- Si in Fd-3m, in tension along [111], other stresses relaxed: r²SCAN relative change in volume ΔV/V0 under 15% tensile strain 11.6 %, relative change in volume ΔV/V0 under 17.5% tensile strain 13.8 %, relative change in volume ΔV/V0 under 20% tensile strain 15.9 %, relative change in volume ΔV/V0 under 22.5% tensile strain 18.1 %